We ran PBE0-D3(BJ) on gaseous Sc(SiH3)3 and found that its dipole moment is 0.08 D, its HOMO level is -6.88 eV, its computed HOMO–LUMO gap is 3.80 eV, its E$_{ZPE}$ is 180.8 kJ mol⁻¹, its standard molar entropy at 298 K is 466 J/(mol K) and its harmonic ν̃ of the most intense IR band is 820 cm-1.
We ran r2SCAN on a pair made of interstitial hydrogen and chlorine replacing oxygen in baddeleyite (zirconia) (charge +2, at a 3-fold site of O, C1 symmetry, local vibrational mode: the highest of 2, mainly a stretch of O-H) and found that its harmonic vibrational frequency is 3565 cm-1, its wavenumber ν̃ in the harmonic approximation for ²H on the defect's H site is 2592 cm-1 and its harmonic frequency ω with an O atom 0.97 Å away from the defect's H labeled as ¹⁸O instead of ¹⁶O is 3554 cm-1.